At the r2SCAN meta-GGA level, monoclinic NaLi3B2F10 [C2/m, No. 12] shows a density of 2.493 g/cm3, a ⟨d_NN⟩ of 1.611 Å, an a-axis length of 12.85 Å, a lattice constant b of 5.294 Å, an angle β between the conventional lattice vectors a and c of 113.7 ° and a Li–neighbour distance averaged over the 6 closest atoms of 2.074 Å.

According to r2SCAN meta-GGA, Hg4SiGe3 [Pmm2] has a density of 8.052 g/cm3, a ⟨d_NN⟩ of 2.584 Å, an a-axis length of 3.855 Å, a lattice constant b of 3.914 Å and a c-axis lattice parameter of 14.33 Å.

At the r2SCAN meta-GGA level, cubic Nb-Pd compound Nb3Pd [Pm-3n, No. 223] shows a density of 9.245 g/cm3, a ⟨d_NN⟩ of 2.662 Å, an a-axis length of 5.172 Å and an average nearest-neighbor distance at the 12-coordinate Pd site of 2.891 Å.

According to r2SCAN meta-GGA, tetragonal MgAg2SiS4 [P-42m, No. 111] has a density of 3.807 g/cm3, a ⟨d_NN⟩ of 2.283 Å, an a-axis length of 5.432 Å, a c-axis lattice parameter of 5.860 Å and an average nearest-neighbor distance at the 4-coordinate Si site of 2.140 Å.